- tetragonal Hg2CuBS4 [I-4, tetragonal]: r²SCAN shear modulus 30 GPa, Young's modulus 79 GPa
- orthorhombic CoVNb [Amm2, orthorhombic]: r²SCAN shear modulus 72 GPa, Young's modulus 193 GPa